Calculated properties

Within hybrid DFT (HSE06), a Fe interstitial (Feᵢ) in YAG (YAG) (remark: a lower state may be missing; less sure for a partly filled d or f shell; the host's gap may be too narrow; this method missed its lab check) is found to have a (0/-) charge transition level above the VBM of 6.09 eV and a (0/-) charge transition level below the CBM of 0.20 eV. the reaction CH2CHCC* → CHCHCC* + H* on Si/Ti-terminated C54-TiSi2(131) (axes a < b < c) was studied in harmonic transition-state theory on optB88-vdW//rev-vdW-DF2 (remark: the same calculation in rev-vdW-DF2 missed its lab check on barriers), where its log10(k_f/s⁻¹) at 200 °C equals 6.4, its log10(k_f/s⁻¹) at 300 °C equals 7.5, its log10(k_f/s⁻¹) at 400 °C equals 8.2 and its log10 of the reverse rate constant in s⁻¹ at 300 °C, per site at unit coverages equals 8.8. The reaction Si-O + NH3 → Si-NH2 + H-O of one molecule with one Si-O bond in borosilicate glass with four B to 15 Si (modelled as Si30B8O72) (at one 1.63 Å bond picked for a low transition state and for a low product, with the attacked Si bonded to 4 O, and the leaving O to 1 B and 1 Si at an angle of 137° to the bond, in the product) was studied in r2SCAN+rVV10 (remark: the glass is a bond-switching model), where its attacked-Si Bader charge equals 3.23 e, its atoms-in-molecules (AIM) net charge of the leaving oxygen equals -1.48 e, its Bader charge of the nitrogen from the molecule equals -1.63 e and its transferred-H Bader charge equals 0.65 e. The band of the Ga-O stretch of OH bonded to Ga (mixed with the motion of the slab's own bonds; the higher in wavenumber of 2 such; one mode per cell) at the reacting site after the step O-H* + AlMe3 → O-AlMe2* + CH4 on amorphous InGaZnO₄ with 6.9 OH/nm² (1.2 nm² cell) was studied in DFT-PBEsol (remark: not checked against measurements; one small patch, and a learned potential made the glass; the product may have lower forms), where its IR intensity per cell with the field normal to the surface equals 6.0 km/mol. a single Ti-for-Co substitution in the surface plane of CoSi₂(110) with mixed Co/Si termination was studied in rev-vdW-DF2 (remark: this method missed its lab check on pure metals; reference state: metastable, as the impurity lies lower away from the site), where its segregation energy E_seg with respect to the same type of site at a depth of 3.8 Å (negative if this site is favoured) equals -1.62 eV. Within CCSD(T)//ωB97X-D3(BJ), dissociative electron capture by isolated Sb(tBu)Cl₂ molecules forming SbCl₂⁻ plus the tert-butyl radical (remark: not checked against measurements; a ground state's spin is unsure) is found to have a thermochemical threshold at 0 K of 0.43 eV. Within DFT (r2SCAN), an In substitutional next to a H interstitial (In_Ge–Hᵢ) in diamond-cubic germanium (in its lowest form at each charge) is found to have a V_rel (q = 0) of 20.9 Å³, a lowest (most negative or least positive) strain derivative of the formation energy among defect orientations, (001) biaxial tension, q = 0 of -125 meV/%, a biaxial strain coefficient of the defect formation energy ((001) plane, tensile positive), highest value over all orientations, charge state 0 of -116 meV/%, a strain derivative of the defect formation energy for uniaxial stress along [110] (tensile strain positive), charge state 0, minimum over defect orientations of -67 meV/% and a highest slope of formation energy vs. tensile strain among defect orientations, uniaxial stress along [110], charge 0 of -56 meV/%. Within rev-vdW-DF2, adsorbed AlH₃(N(CH₃)₃) on Rh(111) bearing 11.9 preadsorbed Al per nm² (1.01 nm² cell) (remark: this method missed its lab check on clean surfaces; it may split as it lands; the search may have missed a lower arrangement of the layer) is found to have an adsorption energy difference from the bare surface (positive if weaker) of 2.30 eV. Within harmonic transition-state theory on r2SCAN+rVV10//rev-vdW-DF2, the reaction Ir(CH2CHCH2)(CO)3* → Ir(CO)3* + CH2CHCH2* on Ir(111) precovered with 7.4 O per nm² (1.61 nm² cell) (remark: the same calculation in rev-vdW-DF2 missed its lab check on clean surfaces' barriers; a ligand is bound by another atom than usual; an adsorbed state may be short-lived; the barrier may be far too high, as the path may not begin at the reactant's lowest pose; a lower path, on which other bonds change too, may exist; may be too fast, as any rise to the separated fragments isn't counted) is found to have a log10(k_f/s⁻¹) at 200 °C of -3.2, a log10(k_f/s⁻¹) at 300 °C of -0.5 and a log10(k_f/s⁻¹) at 400 °C of 1.4. Within harmonic transition-state theory on rev-vdW-DF2, the reaction H2* → 2 H* on Ni-terminated δ-Ni2Si(100) (axes b < a < c) precovered with 13.4 Si per nm² (1.05 nm² cell) (remark: this method missed its lab check on clean surfaces' barriers) is found to have a log10(k_f/s⁻¹) at 200 °C of 3.0, a log10(k_f/s⁻¹) at 300 °C of 4.2, a log10(k_f/s⁻¹) at 400 °C of 5.0 and a log10 of the reactive sticking coefficient at 300 °C of -7.3. Co at the coincidence interface of Mo(110) with two sheets of graphene (one solute atom per 1.12 nm², matched at 16:22 surface cells, rotated by 6.2°, graphene strained by -0.1% and -2.6%) was studied in r2SCAN+rVV10 (remark: not checked against measurements; an idealized interface, with no sites tried inside the graphene), where its free-surface segregation energy from a substitutional site in bulk Mo (negative if bound) (solute on the graphene fracture surface) equals 3.33 eV. N on O's site in ZrSiO4 (space group I41/amd) (net spin 0 μB at charge +1 and 1 μB at charge 0) was studied in DFT (r2SCAN) (remark: one charge is never the lowest (negative U); the same atoms are lower as another defect; the spin is unsure; a lower electronic state was found; such values missed their lab check), where its lattice relaxation energy in charge state +1, starting from the relaxed structure of charge state 0 equals 1.30 eV and its lattice relaxation energy in charge state 0, starting from the relaxed structure of charge state +1 equals 4.36 eV. Within PBE0-D3(BJ)/SMD//B3LYP-D4, rupture of the Si–O bond of Si(OSiH₃)₂F-OSiH₃ (a molecular model of SiO₂) on attack by acetic acid in water (3 further explicit waters, etchant at 1 mol/L, associative path) (remark: this method missed its lab check) is found to have a ΔG of the reactant complex vs. separated reactants (25 °C) of 26.6 kJ/mol, a ΔG of TS1 for Si-O bond formation at 25 °C with respect to the separate reactants of 65.4 kJ/mol, a Gibbs free energy of the intermediate (adduct) relative to the separated reactants at 25 °C of 60.5 kJ/mol, a G_rel of transition state 2 (H transfer and Si–O bond rupture, 25 °C, zero at the isolated reactants) of 85.0 kJ/mol and a free energy of the product complex with respect to the isolated reactants at 25 °C of 64.9 kJ/mol. a C vacancy with added 3 H near the interface of SiO2 on the polar faces of 4H-SiC (3.8 Å into the 4H-SiC from interface 1, the Si face, (0001), of 4H-SiC against SiO2) was studied in hybrid DFT (HSE06) (remark: one site in one model; not checked against measurements), where its binding energy against dissociation into 3 free H atoms (positive = bound), with charge +2 conserved equals 4.95 eV, its binding energy against dissociation into 3 free H atoms (positive = bound), with charge +1 conserved equals 7.59 eV, its binding energy against dissociation into 3 free H atoms (positive = bound), with charge 0 conserved equals 7.19 eV, its binding energy against dissociation into 3 free H atoms (positive = bound), with charge -1 conserved equals 7.26 eV, its binding energy (positive if bound) relative to 3 free H atoms (Fermi level at the VBM of 4H-SiC) equals 6.20 eV and its binding energy (positive if bound) relative to 3 free H atoms (Fermi level at mid-gap of 4H-SiC) equals 7.59 eV. A N atom occupying an O lattice site next to a Sn atom occupying a Hf lattice site (N_O–Sn_Hf) in monoclinic hafnium oxide (charge 0, spin 1/2, on the O site with 3 Hf at a mean 2.08 Å, about C1 symmetry, nucleus: O with 3 Hf at 2.04 to 2.15 Å, 2.75 Å from the atom with the most spin) was studied in hybrid DFT (HSE06) (remark: this charge is never the stable one), where its smallest-magnitude principal value of the ¹⁷O hyperfine tensor equals -7.09 MHz, its ¹⁷O principal hyperfine coupling constant (middle by magnitude) equals -7.38 MHz, its oxygen-17 hyperfine interaction tensor eigenvalue farthest from zero equals -25.6 MHz and its core-polarisation term of the isotropic ¹⁷O HFCC equals 4.91 MHz. Within r2SCAN on HSE06 geometries, Ge on Y's site next to interstitial O in cubic Y2O3 (space group Ia-3) (charge 0, spin 1/2, on the Y site with 6 O at a mean 2.28 Å, about C1 symmetry, nucleus: O with 1 Ge at 1.81 Å and 3 Y at 2.33 to 2.44 Å, 4.92 Å from the atom with the most spin) (remark: this charge is never the stable one; in a test radical the isotropic part was over 25% off the all-electron value) is found to have a Fermi contact hyperfine coupling a_iso of ¹⁷O of -5.87 MHz and an anisotropic ¹⁷O hyperfine coupling constant b (A∥ = a + 2b) of -3.30 MHz.